BaZn$_{2}$AlGe (#107); HSE06; calculated energy gap: 0.00 eV
InGeTe$_{3}$ (#162); LDA (remark: doubtful: the gap is so narrow that the bands may be inverted); hole conductivity effective mass (directional harmonic mean): 0.394 m₀